Relaxed structures from a DFT study of these cases:
- MoCl5 adsorbed on a full inhibitor layer of phenol (bound by phenol → C6H5O* + ½ H2; 5.6 per nm²) on bare TiN(100)
- the reaction MoCl5 → MoCl4* + Cl* at a full inhibitor layer of phenol (bound by phenol → C6H5O* + ½ H2; 5.6 per nm²) on bare TiN(100)
- the reaction [C6H5O]* + MoCl5 → Cl* + [C6H5O]MoCl4 at a full inhibitor layer of phenol (bound by phenol → C6H5O* + ½ H2; 5.6 per nm²) on bare TiN(100)
- MoCl5 adsorbed on a full inhibitor layer of phenol (bound by phenol → C6H5O* + ½ H2; 5.6 per nm²), less one molecule per cell, on bare TiN(100)
- the reaction MoCl5 → MoCl4* + Cl* at a full inhibitor layer of phenol (bound by phenol → C6H5O* + ½ H2; 5.6 per nm²), less one molecule per cell, on bare TiN(100)
- the reaction [C6H5O]* + MoCl5 → Cl* + [C6H5O]MoCl4 at a full inhibitor layer of phenol (bound by phenol → C6H5O* + ½ H2; 5.6 per nm²), less one molecule per cell, on bare TiN(100)

They can include metastable forms and reference structures, such as a clean host or a free molecule. Learned potentials proposed many of the starting structures, and made any amorphous part.

A slab (C54Cl5H45MoN80O9Ti80, net moment 1.7 μB), relaxed in r2SCAN+rVV10 with the first 80 atoms held:
274
Lattice="13.3585 0 0 0 13.3585 0 0 0 30" pbc="T T F"
N 0 0 6
N 6.679 0 6
Ti 4.676 0.668 6
Ti 11.355 0.668 6
N 2.672 1.336 6
N 9.351 1.336 6
Ti 0.668 2.004 6
Ti 7.347 2.004 6
N 5.343 2.672 6
N 12.023 2.672 6
Ti 3.34 3.34 6
Ti 10.019 3.34 6
N 1.336 4.008 6
N 8.015 4.008 6
Ti 6.011 4.676 6
Ti 12.691 4.676 6
N 4.008 5.343 6
N 10.687 5.343 6
Ti 2.004 6.011 6
Ti 8.683 6.011 6
N 0 6.679 6
N 6.679 6.679 6
Ti 4.676 7.347 6
Ti 11.355 7.347 6
N 2.672 8.015 6
N 9.351 8.015 6
Ti 0.668 8.683 6
Ti 7.347 8.683 6
N 5.343 9.351 6
N 12.023 9.351 6
Ti 3.34 10.019 6
Ti 10.019 10.019 6
N 1.336 10.687 6
N 8.015 10.687 6
Ti 6.011 11.355 6
Ti 12.691 11.355 6
N 4.008 12.023 6
N 10.687 12.023 6
Ti 2.004 12.691 6
Ti 8.683 12.691 6
Ti 0 0 8.112
Ti 6.679 0 8.112
N 4.676 0.668 8.112
N 11.355 0.668 8.112
Ti 2.672 1.336 8.112
Ti 9.351 1.336 8.112
N 0.668 2.004 8.112
N 7.347 2.004 8.112
Ti 5.343 2.672 8.112
Ti 12.023 2.672 8.112
N 3.34 3.34 8.112
N 10.019 3.34 8.112
Ti 1.336 4.008 8.112
Ti 8.015 4.008 8.112
N 6.011 4.676 8.112
N 12.691 4.676 8.112
Ti 4.008 5.343 8.112
Ti 10.687 5.343 8.112
N 2.004 6.011 8.112
N 8.683 6.011 8.112
Ti 0 6.679 8.112
Ti 6.679 6.679 8.112
N 4.676 7.347 8.112
N 11.355 7.347 8.112
Ti 2.672 8.015 8.112
Ti 9.351 8.015 8.112
N 0.668 8.683 8.112
N 7.347 8.683 8.112
Ti 5.343 9.351 8.112
Ti 12.023 9.351 8.112
N 3.34 10.019 8.112
N 10.019 10.019 8.112
Ti 1.336 10.687 8.112
Ti 8.015 10.687 8.112
N 6.011 11.355 8.112
N 12.691 11.355 8.112
Ti 4.008 12.023 8.112
Ti 10.687 12.023 8.112
N 2.004 12.691 8.112
N 8.683 12.691 8.112
N 6.678 -0.001 10.237
Ti 4.675 0.667 10.23
Ti 11.363 0.667 10.226
N 2.673 1.334 10.239
Ti 0.666 1.998 10.231
Ti 7.34 2.006 10.227
N 12.024 2.673 10.235
Ti 3.332 3.34 10.23
Ti 10.007 3.302 10.217
N 8.015 4.007 10.235
Ti 6.008 4.662 10.223
Ti 12.731 4.665 10.218
N 4.006 5.343 10.239
Ti 2.003 6.022 10.232
Ti 8.646 6.025 10.213
N 0 6.681 10.236
Ti 4.675 7.348 10.227
Ti 11.369 7.386 10.219
N 9.351 8.015 10.234
Ti 0.678 8.679 10.233
Ti 7.352 8.693 10.227
N 5.342 9.352 10.238
Ti 3.337 10.021 10.231
Ti 10.008 10.02 10.228
N 1.337 10.688 10.24
Ti 12.691 11.35 10.228
Ti 6.007 11.356 10.227
N 10.687 12.022 10.238
Ti 2.01 12.69 10.232
Ti 8.683 12.694 10.225
N 9.349 1.329 10.266
N 5.339 2.67 10.261
N 1.342 4.008 10.269
N 10.688 5.344 10.252
N 6.671 6.68 10.265
N 2.674 8.016 10.265
N 12.024 9.358 10.268
N 8.014 10.69 10.263
N 4.008 12.023 10.264
N 0.002 13.356 10.27
Ti 6.682 0.001 12.219
Ti 2.673 1.333 12.223
Ti 12.024 2.675 12.219
Ti 8.013 4.005 12.219
Ti 4.006 5.343 12.22
Ti 10.683 5.346 12.215
Ti 0.003 6.681 12.226
Ti 9.349 8.014 12.223
Ti 5.342 9.35 12.219
Ti 1.339 10.689 12.223
Ti 10.685 12.021 12.219
N 4.676 0.666 12.314
N 11.354 0.668 12.312
N 0.669 2.003 12.317
N 7.343 2.006 12.312
N 3.339 3.341 12.316
N 10.022 3.35 12.327
N 6.007 4.669 12.303
N 12.675 4.681 12.342
N 2.007 6.015 12.318
N 8.699 6.004 12.323
N 4.674 7.347 12.322
N 11.348 7.338 12.327
N 0.672 8.683 12.318
N 7.345 8.686 12.306
N 3.342 10.022 12.319
N 10.016 10.022 12.314
N 6.014 11.355 12.307
N 12.689 11.353 12.317
N 2.01 12.688 12.324
N 8.683 12.691 12.315
Ti 13.356 0.001 12.589
Ti 9.353 1.338 12.573
Ti 5.343 2.671 12.609
Ti 1.333 4.01 12.607
Ti 6.686 6.675 12.552
Ti 2.674 8.019 12.631
Ti 12.016 9.35 12.578
Ti 8.008 10.687 12.61
Ti 4.023 12.023 12.628
O 9.317 1.377 14.391
O 5.298 2.654 14.403
O 1.302 4.02 14.4
O 6.792 6.621 14.355
O 2.698 8.046 14.423
O 12.014 9.308 14.397
O 7.987 10.662 14.4
O 4.144 12.008 14.422
O 13.327 13.323 14.389
H 12.273 6.702 14.732
H 10.187 3.807 14.881
H 9.023 7.947 14.868
H 2.952 1.692 15.103
H 6.171 0.068 15.35
H 12.799 2.523 15.463
C 7.456 6.609 15.518
C 9.311 1.979 15.591
H 4.742 6.942 15.591
C 12.279 7.293 15.645
C 12.119 8.681 15.575
H 11.075 0.213 15.661
C 4.866 2.509 15.668
C 9.804 3.277 15.746
C 1.025 3.957 15.711
C 8.629 7.344 15.687
H 6.079 9.447 15.715
C 7.962 10.488 15.73
C 4.545 12.058 15.707
C 13.153 13.057 15.688
C 2.896 8.015 15.754
C 3.604 1.973 15.929
H 9.852 11.456 16.004
H 1.848 12.541 15.981
C 5.622 12.855 16.094
C 0.007 3.12 16.171
H 2.568 5.35 16.231
H 1.113 9.119 16.18
C 4.025 7.383 16.274
C 6.892 9.821 16.329
H 3.042 10.675 16.333
C 11.901 13.234 16.275
H 6.013 5.332 16.435
H 6.703 3.236 16.494
C 9.024 10.959 16.498
C 0.88 12.64 16.454
H 8.501 0.255 16.559
C 1.775 4.717 16.607
C 6.919 5.902 16.591
C 1.969 8.612 16.603
C 8.849 1.271 16.7
C 5.709 2.869 16.719
H 11.985 10.51 16.683
C 3.848 11.316 16.658
C 12.092 9.435 16.752
H 12.527 5.598 16.924
C 12.409 6.672 16.878
C 9.209 7.419 16.943
C 9.829 3.855 17.006
H 10.213 4.86 17.119
H 10.067 8.053 17.088
C 3.19 1.812 17.241
H 2.206 1.409 17.443
C 5.946 12.943 17.439
C 13.109 3.046 17.535
C 11.75 13.013 17.637
H 6.752 0.231 17.749
C 4.193 7.321 17.652
C 6.89 9.637 17.699
C 7.52 5.963 17.836
C 0.711 12.403 17.811
H 12.32 2.394 17.889
C 9.008 10.764 17.873
C 8.871 1.868 17.954
C 5.273 2.728 18.028
C 1.507 4.638 17.964
C 8.658 6.739 18.02
C 12.384 7.42 18.05
C 2.166 8.562 17.975
C 12.223 8.8 17.979
C 4.187 11.411 17.998
C 9.355 3.161 18.115
H 5.057 6.817 18.064
H 10.784 13.188 18.094
H 6.064 9.116 18.166
C 4.015 2.196 18.291
C 0.497 3.801 18.434
H 1.565 12.091 18.401
C 5.228 12.238 18.396
C 12.828 12.593 18.411
C 3.269 7.908 18.51
C 7.944 10.108 18.477
H 9.843 11.111 18.471
H 1.448 9.04 18.63
H 2.094 5.228 18.656
H 7.099 5.416 18.672
H 3.648 10.819 18.728
H 8.508 1.319 18.817
H 5.919 3.024 18.848
H 12.202 9.394 18.886
H 9.104 6.82 19.004
H 12.497 6.927 19.008
H 9.355 3.628 19.092
H 3.677 2.085 19.314
H 5.492 12.322 19.443
H 0.297 3.739 19.496
H 7.936 9.952 19.549
H 12.706 12.429 19.474
H 3.412 7.859 19.583
Cl 3.969 4.777 20.644
Cl 6.562 7.693 20.746
Cl 7.17 4.502 21.161
Mo 5.45 6.031 21.813
Cl 3.727 7.547 22.328
Cl 5.842 5.61 23.973

A slab (C54H45N80O9Ti80), relaxed in r2SCAN+rVV10 with the first 80 atoms held:
268
Lattice="13.3585 0 0 0 13.3585 0 0 0 27.5" pbc="T T F"
N 0 0 6
N 6.679 0 6
Ti 4.676 0.668 6
Ti 11.355 0.668 6
N 2.672 1.336 6
N 9.351 1.336 6
Ti 0.668 2.004 6
Ti 7.347 2.004 6
N 5.343 2.672 6
N 12.023 2.672 6
Ti 3.34 3.34 6
Ti 10.019 3.34 6
N 1.336 4.008 6
N 8.015 4.008 6
Ti 6.011 4.676 6
Ti 12.691 4.676 6
N 4.008 5.343 6
N 10.687 5.343 6
Ti 2.004 6.011 6
Ti 8.683 6.011 6
N 0 6.679 6
N 6.679 6.679 6
Ti 4.676 7.347 6
Ti 11.355 7.347 6
N 2.672 8.015 6
N 9.351 8.015 6
Ti 0.668 8.683 6
Ti 7.347 8.683 6
N 5.343 9.351 6
N 12.023 9.351 6
Ti 3.34 10.019 6
Ti 10.019 10.019 6
N 1.336 10.687 6
N 8.015 10.687 6
Ti 6.011 11.355 6
Ti 12.691 11.355 6
N 4.008 12.023 6
N 10.687 12.023 6
Ti 2.004 12.691 6
Ti 8.683 12.691 6
Ti 0 0 8.112
Ti 6.679 0 8.112
N 4.676 0.668 8.112
N 11.355 0.668 8.112
Ti 2.672 1.336 8.112
Ti 9.351 1.336 8.112
N 0.668 2.004 8.112
N 7.347 2.004 8.112
Ti 5.343 2.672 8.112
Ti 12.023 2.672 8.112
N 3.34 3.34 8.112
N 10.019 3.34 8.112
Ti 1.336 4.008 8.112
Ti 8.015 4.008 8.112
N 6.011 4.676 8.112
N 12.691 4.676 8.112
Ti 4.008 5.343 8.112
Ti 10.687 5.343 8.112
N 2.004 6.011 8.112
N 8.683 6.011 8.112
Ti 0 6.679 8.112
Ti 6.679 6.679 8.112
N 4.676 7.347 8.112
N 11.355 7.347 8.112
Ti 2.672 8.015 8.112
Ti 9.351 8.015 8.112
N 0.668 8.683 8.112
N 7.347 8.683 8.112
Ti 5.343 9.351 8.112
Ti 12.023 9.351 8.112
N 3.34 10.019 8.112
N 10.019 10.019 8.112
Ti 1.336 10.687 8.112
Ti 8.015 10.687 8.112
N 6.011 11.355 8.112
N 12.691 11.355 8.112
Ti 4.008 12.023 8.112
Ti 10.687 12.023 8.112
N 2.004 12.691 8.112
N 8.683 12.691 8.112
N 6.68 0 10.237
Ti 4.676 0.669 10.225
Ti 11.364 0.668 10.237
N 2.671 1.335 10.236
Ti 0.663 1.997 10.235
Ti 7.339 2.006 10.226
N 12.023 2.672 10.234
Ti 3.335 3.338 10.23
Ti 10.011 3.305 10.214
N 8.017 4.008 10.232
Ti 6.01 4.666 10.227
Ti 12.727 4.662 10.215
N 4.009 5.343 10.234
N 10.689 5.344 10.248
Ti 2.008 6.022 10.221
Ti 8.65 6.023 10.212
N 0.002 6.68 10.233
Ti 4.687 7.346 10.22
Ti 11.37 7.386 10.219
N 9.354 8.015 10.232
Ti 0.674 8.683 10.232
Ti 7.354 8.693 10.222
N 5.345 9.353 10.233
Ti 3.339 10.022 10.227
Ti 10.017 10.021 10.228
N 1.337 10.688 10.237
Ti 12.689 11.349 10.231
Ti 6.012 11.357 10.228
N 10.688 12.024 10.239
Ti 2.004 12.692 10.228
Ti 8.686 12.696 10.235
N 9.35 1.331 10.275
N 5.34 2.672 10.265
N 1.343 4.006 10.268
N 6.677 6.679 10.265
N 2.676 8.017 10.266
N 12.026 9.357 10.271
N 8.017 10.691 10.27
N 4.008 12.023 10.267
N -0.001 13.356 10.272
Ti 2.668 1.337 12.222
Ti 12.024 2.675 12.227
Ti 8.011 4.014 12.216
Ti 4.013 5.34 12.214
Ti 10.69 5.34 12.211
Ti 0.004 6.685 12.217
Ti 9.354 8.012 12.216
Ti 5.346 9.354 12.213
Ti 1.337 10.683 12.222
Ti 10.684 12.023 12.225
Ti 6.679 13.355 12.22
N 4.674 0.666 12.306
N 11.35 0.671 12.332
N 0.67 2 12.327
N 7.335 2.01 12.304
N 3.339 3.344 12.322
N 10.024 3.36 12.328
N 6.011 4.67 12.319
N 12.676 4.684 12.332
N 2.009 6.013 12.303
N 8.703 6.007 12.335
N 4.685 7.346 12.297
N 11.356 7.337 12.338
N 0.673 8.683 12.328
N 7.349 8.681 12.302
N 3.345 10.02 12.317
N 10.022 10.017 12.315
N 12.688 11.347 12.318
N 6.013 11.356 12.322
N 1.999 12.691 12.314
N 8.682 12.69 12.336
Ti 9.341 1.357 12.56
Ti 5.341 2.662 12.593
Ti 1.327 4.026 12.553
Ti 6.685 6.686 12.559
Ti 2.69 8.007 12.564
Ti 12.017 9.344 12.591
Ti 8.017 10.675 12.578
Ti 4.005 12.029 12.581
Ti 0.001 13.346 12.589
O 9.214 1.474 14.384
O 5.271 2.579 14.409
O 1.239 4.083 14.385
O 6.698 6.671 14.369
O 2.758 7.941 14.374
O 11.976 9.315 14.431
O 8.004 10.569 14.395
O 3.951 12.051 14.397
O 13.309 13.261 14.407
H 12.546 2.436 14.682
H 2.687 2.181 14.818
H 10.719 7.053 14.896
H 2.031 10.352 14.98
H 10.749 12.872 14.957
H 5.529 10.117 15.149
H 7.661 12.867 15.133
H 4.692 5.191 15.17
H 0.334 7.434 15.171
C 0.575 3.862 15.521
C 8.698 1.328 15.603
C 4.691 2.351 15.594
C 12.838 2.994 15.57
C 6.462 6.32 15.634
C 2.403 7.722 15.641
C 11.599 8.87 15.633
C 7.616 10.279 15.641
C 3.49 11.798 15.626
C 12.791 13.067 15.623
C 3.313 2.153 15.704
C 10.93 7.649 15.779
C 2.468 10.869 15.83
C 11.42 12.876 15.812
C 7.903 0.221 15.914
C 6.27 10.068 15.942
C 5.357 5.534 15.957
C 1.071 7.482 15.965
H 9.567 3.146 16.33
H 8.131 7.437 16.373
H 4.394 7.954 16.372
H 9.605 10.415 16.407
H 4.848 13.171 16.543
C 9 2.264 16.598
H 6.534 2.55 16.642
C 7.31 6.786 16.64
C 3.366 7.773 16.647
H 1.342 13.209 16.565
C 5.478 2.357 16.744
C 1.033 4.447 16.704
H 1.917 5.066 16.663
C 8.569 10.248 16.66
H 12.453 10.549 16.65
C 4.065 12.447 16.718
C 0.282 13.093 16.731
H 11.421 1.998 16.817
C 12.218 2.724 16.78
C 11.909 9.622 16.771
H 1.669 1.883 17.042
C 2.738 2.007 16.958
C 10.573 7.199 17.045
H 10.076 6.241 17.147
C 2.048 10.581 17.118
C 10.915 12.756 17.1
C 7.511 0.001 17.227
H 9.854 12.62 17.243
C 5.093 5.239 17.284
C 0.709 7.311 17.29
H 1.264 9.852 17.269
C 5.886 9.871 17.261
H 4.206 4.671 17.532
H 13.04 7.089 17.529
H 4.838 9.75 17.494
H 6.919 12.485 17.465
C 8.625 2.019 17.912
C 12.652 3.338 17.949
C 0.383 4.199 17.902
C 4.894 2.182 17.988
C 7.056 6.449 17.96
C 2.992 7.607 17.97
C 11.516 9.178 18.023
C 8.172 10.043 17.972
C 3.637 12.147 18.002
C 13.123 12.98 18.011
C 3.52 2.026 18.106
C 7.904 0.874 18.237
C 10.845 7.967 18.171
C 2.636 11.206 18.211
C 11.756 12.821 18.204
C 5.945 5.678 18.29
C 1.661 7.383 18.3
C 6.829 9.862 18.281
H 8.897 2.732 18.682
H 7.717 6.822 18.736
H 3.751 7.659 18.743
H 0.752 4.666 18.807
H 8.922 10.043 18.755
H 4.104 12.649 18.842
H 5.523 2.207 18.871
H 12.164 3.113 18.89
H 11.757 9.781 18.892
H 0.441 13.019 18.856
H 3.055 1.911 19.078
H 10.556 7.614 19.153
H 2.31 10.959 19.214
H 11.342 12.743 19.203
H 7.625 0.675 19.265
H 5.731 5.437 19.325
H 1.366 7.255 19.335
H 6.514 9.716 19.308

A slab (C54Cl5H45MoN80O9Ti80, net moment 0.9 μB), relaxed in r2SCAN+rVV10 with the first 80 atoms held:
274
Lattice="13.3585 0 0 0 13.3585 0 0 0 30" pbc="T T F"
N 0 0 6
N 6.679 0 6
Ti 4.676 0.668 6
Ti 11.355 0.668 6
N 2.672 1.336 6
N 9.351 1.336 6
Ti 0.668 2.004 6
Ti 7.347 2.004 6
N 5.343 2.672 6
N 12.023 2.672 6
Ti 3.34 3.34 6
Ti 10.019 3.34 6
N 1.336 4.008 6
N 8.015 4.008 6
Ti 6.011 4.676 6
Ti 12.691 4.676 6
N 4.008 5.343 6
N 10.687 5.343 6
Ti 2.004 6.011 6
Ti 8.683 6.011 6
N 0 6.679 6
N 6.679 6.679 6
Ti 4.676 7.347 6
Ti 11.355 7.347 6
N 2.672 8.015 6
N 9.351 8.015 6
Ti 0.668 8.683 6
Ti 7.347 8.683 6
N 5.343 9.351 6
N 12.023 9.351 6
Ti 3.34 10.019 6
Ti 10.019 10.019 6
N 1.336 10.687 6
N 8.015 10.687 6
Ti 6.011 11.355 6
Ti 12.691 11.355 6
N 4.008 12.023 6
N 10.687 12.023 6
Ti 2.004 12.691 6
Ti 8.683 12.691 6
Ti 0 0 8.112
Ti 6.679 0 8.112
N 4.676 0.668 8.112
N 11.355 0.668 8.112
Ti 2.672 1.336 8.112
Ti 9.351 1.336 8.112
N 0.668 2.004 8.112
N 7.347 2.004 8.112
Ti 5.343 2.672 8.112
Ti 12.023 2.672 8.112
N 3.34 3.34 8.112
N 10.019 3.34 8.112
Ti 1.336 4.008 8.112
Ti 8.015 4.008 8.112
N 6.011 4.676 8.112
N 12.691 4.676 8.112
Ti 4.008 5.343 8.112
Ti 10.687 5.343 8.112
N 2.004 6.011 8.112
N 8.683 6.011 8.112
Ti 0 6.679 8.112
Ti 6.679 6.679 8.112
N 4.676 7.347 8.112
N 11.355 7.347 8.112
Ti 2.672 8.015 8.112
Ti 9.351 8.015 8.112
N 0.668 8.683 8.112
N 7.347 8.683 8.112
Ti 5.343 9.351 8.112
Ti 12.023 9.351 8.112
N 3.34 10.019 8.112
N 10.019 10.019 8.112
Ti 1.336 10.687 8.112
Ti 8.015 10.687 8.112
N 6.011 11.355 8.112
N 12.691 11.355 8.112
Ti 4.008 12.023 8.112
Ti 10.687 12.023 8.112
N 2.004 12.691 8.112
N 8.683 12.691 8.112
N 6.68 0.001 10.233
Ti 4.675 0.673 10.221
Ti 11.359 0.663 10.219
N 2.673 1.335 10.228
Ti 0.673 1.995 10.214
Ti 7.345 2.012 10.227
N 12.019 2.676 10.231
Ti 3.339 3.342 10.23
Ti 9.985 3.326 10.216
N 8.011 4.011 10.246
Ti 6.024 4.656 10.229
Ti 12.719 4.69 10.217
N 4.009 5.344 10.242
Ti 1.998 6.024 10.223
N -0.001 6.683 10.241
Ti 4.667 7.352 10.231
Ti 11.361 7.376 10.234
Ti 0.665 8.67 10.23
Ti 7.369 8.691 10.23
N 5.347 9.349 10.237
Ti 3.336 10.017 10.226
Ti 10.024 10.011 10.237
N 1.336 10.684 10.236
Ti 6.009 11.349 10.216
Ti 12.691 11.344 10.233
N 10.689 12.018 10.238
Ti 2.005 12.692 10.22
Ti 8.686 12.688 10.228
N 9.35 1.327 10.26
N 5.339 2.669 10.26
N 1.344 4.006 10.254
N 10.684 5.346 10.259
Ti 8.676 6.016 10.344
N 6.673 6.682 10.28
N 2.673 8.019 10.263
N 9.356 8.015 10.253
N 12.028 9.357 10.253
N 8.018 10.69 10.267
N 4.008 12.022 10.261
N 0 13.353 10.262
Ti 6.679 0.002 12.208
Ti 2.666 1.33 12.208
Ti 12.027 2.66 12.2
N 12.719 4.648 12.238
Ti 3.998 5.338 12.22
Ti 5.339 9.363 12.216
Ti 1.343 10.696 12.214
Ti 10.693 12.017 12.216
N 4.67 0.666 12.298
N 11.36 0.665 12.316
N 0.667 1.995 12.293
N 7.324 1.965 12.291
N 3.337 3.333 12.325
N 10.018 3.305 12.261
N 5.978 4.669 12.306
N 2.036 6.006 12.284
N 8.664 6.018 12.344
N 4.672 7.353 12.345
N 11.37 7.368 12.289
N 0.678 8.714 12.298
N 7.334 8.705 12.306
N 3.342 10.027 12.316
N 10.042 10.051 12.315
N 12.696 11.35 12.329
N 6.011 11.36 12.303
N 2.005 12.692 12.309
N 8.685 12.692 12.313
Ti 7.986 3.969 12.361
Ti 10.692 5.328 12.397
Ti 0.021 6.688 12.369
Ti 9.377 8.06 12.365
Ti 6.642 6.696 12.51
Ti 0.006 0.006 12.592
Ti 9.37 1.322 12.61
Ti 1.319 3.985 12.604
Ti 7.988 10.717 12.621
Ti 4.015 12.028 12.584
Ti 5.3 2.634 12.656
Ti 2.689 8.038 12.667
Ti 12.07 9.367 12.747
O 0.019 0.04 14.397
O 9.373 1.332 14.418
O 1.219 3.9 14.4
O 7.934 10.79 14.43
O 4.032 12.077 14.381
O 5.196 2.51 14.461
Mo 8.822 5.905 14.466
O 6.791 6.69 14.463
O 2.713 8.143 14.458
Cl 0.113 6.672 14.58
O 12.166 9.416 14.557
Cl 7.77 3.826 14.701
Cl 10.982 4.926 14.675
Cl 9.4 8.192 14.718
H 4.676 5.2 15.022
H 2.73 2.263 15.233
H 10.96 13.057 15.303
H 12.586 2.578 15.482
H 4.905 9.054 15.452
H 10.272 10.827 15.572
H 2.004 10.981 15.582
H 7.739 13.057 15.564
C 13.031 0.07 15.691
C 9.061 1.363 15.723
C 4.799 2.47 15.748
C 0.812 4.009 15.675
C 6.187 6.576 15.691
C 3.825 12.106 15.702
C 2.914 8.339 15.776
C 8.142 10.713 15.753
C 5.102 5.732 15.871
H 11.355 7.267 15.92
C 12.253 9.227 15.898
C 3.444 2.338 16.047
H 10.258 3.087 16.15
C 13.103 3.257 16.149
H 2.271 5.497 16.122
H 5.599 13.236 16.095
C 11.708 13.225 16.068
C 8.178 0.421 16.238
C 4.145 8.836 16.195
H 6.062 10.654 16.227
H 13.212 11.112 16.242
C 2.708 11.476 16.241
H 1.663 0.459 16.345
C 9.439 10.745 16.259
H 0.973 7.687 16.425
C 1.47 4.895 16.525
C 11.768 8.064 16.509
C 4.744 12.743 16.534
C 9.604 2.335 16.563
H 6.772 2.683 16.585
H 7.57 7.923 16.616
C 7.064 10.63 16.628
C 0.644 0.301 16.658
C 1.935 8.054 16.729
C 12.824 10.215 16.699
C 5.721 2.577 16.794
C 6.756 7.234 16.776
Cl 9.156 5.73 16.891
C 4.638 5.498 17.157
H 3.823 4.81 17.31
C 3.017 2.356 17.367
C 11.368 13.251 17.41
C 12.704 3.39 17.473
C 4.386 9.019 17.54
C 7.889 0.419 17.596
H 1.96 2.301 17.583
C 9.648 10.637 17.621
C 2.528 11.475 17.611
H 10.338 13.102 17.697
H 11.879 2.793 17.835
C 1.074 5.014 17.844
C 9.271 2.354 17.907
C 11.83 7.909 17.884
H 5.344 9.381 17.852
C 4.545 12.734 17.906
C 0.295 0.309 17.999
C 7.29 10.573 17.998
H 10.657 10.642 17.998
H 1.68 10.959 18.025
H 7.227 13.022 17.987
C 5.281 2.576 18.106
C 6.31 6.959 18.056
C 2.208 8.224 18.078
C 12.856 10.059 18.081
C 0.009 4.258 18.327
C 5.259 6.078 18.252
H 11.437 6.995 18.313
C 12.335 0.108 18.383
C 8.436 1.378 18.438
C 3.929 2.475 18.405
C 3.438 12.099 18.45
H 9.668 3.144 18.533
H 1.603 5.7 18.492
C 3.433 8.707 18.494
C 8.58 10.548 18.501
H 5.25 13.242 18.549
H 1.065 0.481 18.742
C 12.363 8.911 18.684
H 6.45 10.582 18.682
H 13.241 10.864 18.692
H 1.435 7.986 18.797
H 6.014 2.681 18.897
H 6.795 7.444 18.895
H 4.908 5.85 19.252
H 12.056 0.128 19.43
H 3.585 2.498 19.432
H 13.054 4.351 19.36
H 8.196 1.374 19.495
H 3.651 8.845 19.547
H 3.288 12.086 19.523
H 8.755 10.486 19.569
H 12.388 8.805 19.762
